* anatase titanium dioxide, Ti-site Cr (Cr_Ti), charge +2, spin 1, about Cs symmetry, nucleus: Cr with 6 O at 1.62 to 2.06 Å, part of the defect and with the most spin: r2SCAN on HSE06 geometries (remark: transition-metal guests' couplings missed their lab check; a lower, rearranged state exists; the ground state is unsure; the orbital term is left out, and may be large; in a test radical the isotropic part was over 25% off the all-electron value) ⁵³Cr dipolar hyperfine coupling A_dip (A∥ = A_iso + 2A_dip) 13.0 MHz